Computed values

formula; symmetry; system; functional; change of the net moment by a vacancy [μB]
CaAu10Zn2; Fmmm; neutral Zn vacancy; DFT (r2SCAN); 0.00